Calculated properties

Q: What does PBE+D3 give for cubic dirubidium sulfide (remark: doubtful: it includes the strain energy of another functional's geometry)?
A: The formation energy from the elements is -1.25 eV/atom.
When it is measured, the formation enthalpy is -83.2 kcal/mol (298 K).